Task: estimate the HSE06 on r2SCAN geometries result for an H atom (neighbours Ga at 1.60 Å (which has 3 O); nearest O at 2.67 and 2.68 Å) at an O vacancy holding one H (charge 0; as H on metal; the missing O was bonded to 1 In and 2 Ga; nearest metals Ga at 2.0 Å, Ga at 2.3 Å, In at 2.4 Å, In at 2.7 Å and In at 3.5 Å) in amorphous In-Ga-O with In:Ga = 1:1 (remark: not checked against measurements; a learned potential made the glass; this form is never the stable one in HSE06).
Answer: isotropic ¹H hyperfine coupling 48.2 MHz, principal ¹H hyperfine value (smallest in size) 43.3 MHz, principal ¹H hyperfine value (middle in size) 44.8 MHz and principal ¹H hyperfine value (largest in size) 56.7 MHz

Task: estimate the LAK on r2SCAN geometries result for an H atom (neighbours Ga at 1.67 Å (which has 3 O), Zn at 1.75 Å (3 O); nearest O at 2.79 and 2.94 Å) at an O vacancy holding one H (charge 0; as H on metal; the missing O was bonded to 2 Ga and 1 Zn; nearest metals Ga at 2.0 Å, Zn at 2.0 Å, Ga at 2.1 Å, Ga at 3.4 Å and Zn at 3.9 Å) in amorphous In-Ga-Zn oxide (In:Ga:Zn = 1:3:2) (remark: not checked against measurements; a learned potential made the glass; this form is never the stable one in HSE06).
Answer: isotropic ¹H hyperfine coupling 59.2 MHz, principal ¹H hyperfine value (smallest in size) 53.2 MHz, principal ¹H hyperfine value (middle in size) 54.8 MHz and principal ¹H hyperfine value (largest in size) 69.7 MHz

Task: estimate the r2SCAN result for an H atom (neighbours Ga at 1.64 Å (which has 3 O), Ga at 1.73 Å (3 O); nearest O at 2.31 and 2.55 Å) at an O vacancy holding one H (charge 0; as H on metal; the missing O was bonded to 2 Ga and 1 Zn; nearest metals Ga at 1.9 Å, Ga at 2.1 Å, Zn at 2.5 Å, Zn at 2.8 Å and Zn at 2.8 Å) in amorphous Ga-Zn-O with Ga:Zn = 1:5 (remark: not checked against measurements; a learned potential made the glass; it may ionize in a larger cell; this form is never the stable one in HSE06).
Answer: isotropic ¹H hyperfine coupling 6.8 MHz, principal ¹H hyperfine value (smallest in size) 5.7 MHz, principal ¹H hyperfine value (middle in size) 5.9 MHz and principal ¹H hyperfine value (largest in size) 8.7 MHz

Q: What does r2SCAN give for an H atom (neighbours Ga at 1.66 Å (which has 4 O), Ga at 2.15 Å (4 O); nearest O at 2.47 and 2.52 Å) at an O vacancy holding one H (charge 0; as H on metal; the missing O was bonded to 3 Ga; nearest metals Ga at 2.0 Å, Ga at 2.1 Å, Ga at 2.1 Å, Ga at 3.0 Å and Ga at 3.2 Å) in amorphous Ga2O3 (remark: not checked against measurements; a learned potential made the glass; this form is never the stable one in HSE06)?
A: The isotropic ¹H hyperfine coupling is 4.0 MHz, the principal ¹H hyperfine value (smallest in size) is 2.6 MHz, the principal ¹H hyperfine value (middle in size) is 2.8 MHz and the principal ¹H hyperfine value (largest in size) is 6.4 MHz.

Task: estimate the LAK on r2SCAN geometries result for an H atom (neighbours Ga at 1.67 Å (which has 3 O), Ga at 1.79 Å (3 O); nearest O at 2.68 and 2.70 Å) at an O vacancy holding one H (charge 0; as H on metal; the missing O was bonded to 2 Ga and 1 Zn; nearest metals Ga at 1.9 Å, Ga at 2.0 Å, Zn at 3.4 Å, Ga at 3.7 Å and Ga at 3.7 Å) in amorphous Ga-Zn-O with Ga:Zn = 1:1 (remark: not checked against measurements; a learned potential made the glass; this form is never the stable one in HSE06).
Answer: isotropic ¹H hyperfine coupling 5.2 MHz, principal ¹H hyperfine value (smallest in size) 3.9 MHz, principal ¹H hyperfine value (middle in size) 4.0 MHz and principal ¹H hyperfine value (largest in size) 7.7 MHz

Task: estimate the HSE06 on r2SCAN geometries result for an H that isn't a hydroxyl's at an O vacancy holding one H (charge 0; with one electron trapped on metals) in amorphous In-Ga-Zn oxide (In:Ga:Zn = 1:4:1) (remark: not checked against measurements; a learned potential made the glass; such forms are almost never the stable ones; most sites may ionize in a larger cell; some sites aren't minima in HSE06; some sites have a separate and much higher structure than the next lower charge's).
Answer: isotropic ¹H hyperfine coupling (mean over 21 sites) 71 MHz, isotropic ¹H hyperfine coupling (lowest of 21 sites) -23 MHz, isotropic ¹H hyperfine coupling (highest of 21 sites) 592 MHz, scatter (1σ) of the isotropic ¹H hyperfine coupling (over 21 sites) 138 MHz, isotropic ¹H hyperfine coupling (mean over the 4 sites where it's bonded to 1 Ga) 32 MHz and isotropic ¹H hyperfine coupling (mean over the 9 sites where it's bonded to 2 Ga) 90 MHz